Formula, Space group, System, Method, Result
CoNi7Si8, P-1, "neutral Ni vacancy, Ni-rich", r2SCAN, formation energy 2.08 eV
Ta16Os16Ir16Zn15Al, I-43m, -, r2SCAN, net magnetic moment 0.00 μB/atom
CaMgHf2N4, P2/c, (011) face, r2SCAN, surface energy 1.28 J/m2
CsRbK2HfO4, Ima2, -, r²SCAN+rVV10, net magnetic moment 0.00 μB/atom